Ti2Pd8Sb [C2/m]
functional: r2SCAN meta-GGA
EFG V_zz (Ti): 1.22 ×10²¹ V/m²
EFG asymmetry parameter η at the Ti site: 0.39
magnitude of e²qQ/h at the Ti site: 7.27 MHz
highest Ti NQR frequency: 1.53 MHz
EFG V_zz (Sb): -9.65 ×10²¹ V/m²
EFG asymmetry parameter η at the Sb site: 0.73

CaLa2Pd4Ga3 [P-4m2]
functional: r2SCAN meta-GGA
EFG V_zz (Ca): 2.83 ×10²¹ V/m²
EFG asymmetry parameter η at the Ca site: 0.00
magnitude of e²qQ/h at the Ca site: 2.79 MHz
highest Ca NQR frequency: 0.598 MHz
EFG V_zz (La): -5.43 ×10²¹ V/m²
EFG asymmetry parameter η at the La site: 0.61

SrAgAl2Si [Imm2]
functional: r2SCAN meta-GGA
EFG V_zz (Sr): 1.52 ×10²¹ V/m²
EFG asymmetry parameter η at the Sr site: 0.03
magnitude of e²qQ/h at the Sr site: 11.2 MHz
highest Sr NQR frequency: 1.87 MHz
EFG V_zz (Ag): -5.48 ×10²¹ V/m²
EFG asymmetry parameter η at the Ag site: 0.79

Fe4Rh2GaSi [P-4m2]
functional: r2SCAN meta-GGA
EFG V_zz (Si): 0.06 ×10²¹ V/m²
EFG asymmetry parameter η at the Si site: 0.00

tetragonal caesium azide
functional: r2SCAN meta-GGA
EFG V_zz (Cs): -1.36 ×10²¹ V/m²
EFG asymmetry parameter η at the Cs site: 0.00
magnitude of e²qQ/h at the Cs site: 0.113 MHz
highest Cs NQR frequency: 0.024 MHz

Mg2Ga2Se4S [P-3m1]
functional: r²SCAN+rVV10
EFG V_zz (Mg): 0.074 ×10²¹ V/m²
EFG asymmetry parameter η at the Mg site: 0.00
magnitude of e²qQ/h at the Mg site: 0.357 MHz
highest Mg NQR frequency: 0.107 MHz
EFG V_zz (Ga): -6.21 ×10²¹ V/m²
EFG asymmetry parameter η at the Ga site: 0.00

CaYbH2Cl2 [P4mm]
functional: r2SCAN meta-GGA
EFG V_zz (Ca): 0.74 ×10²¹ V/m²
EFG asymmetry parameter η at the Ca site: 0.00
magnitude of e²qQ/h at the Ca site: 0.733 MHz
highest Ca NQR frequency: 0.157 MHz
EFG V_zz (H): -0.054 ×10²¹ V/m²
EFG asymmetry parameter η at the H site: 0.16

Ca2Rh3Si [R-3m]
functional: r2SCAN meta-GGA
EFG V_zz (Ca): 0.71 ×10²¹ V/m²
EFG asymmetry parameter η at the Ca site: 0.00
magnitude of e²qQ/h at the Ca site: 0.704 MHz
highest Ca NQR frequency: 0.151 MHz
EFG V_zz (Rh): -9.83 ×10²¹ V/m²
EFG asymmetry parameter η at the Rh site: 0.46